Computed values

Calculations on tetragonal AlPu₃ [P4mm] with r2SCAN yield a net moment of 0.00 μB/atom.

Calculations on rammelsbergite (nickel diarsenide) (+2.25% biaxial (001) strain at constant perpendicular cell length) with r2SCAN yield a density of states within about 0.2 eV of the Fermi level of 0.396 states/eV per atom, an energy relative to the unstrained cell of 13.46 meV/atom and a mean in-plane stress, positive in tension of 5.805 GPa.

Calculations on orthorhombic Cu₆AgNi [Pmm2] (+2% biaxial (010) strain at constant perpendicular cell length) with PBEsol yield a computed band gap of 0.00 eV.

With HSE06, we obtain for cubic PtTa [Pm3̄m] a density of states within about 0.2 eV of the Fermi level of 1.046 states/eV per atom and a mean Fermi velocity of 5.498 10⁵ m/s.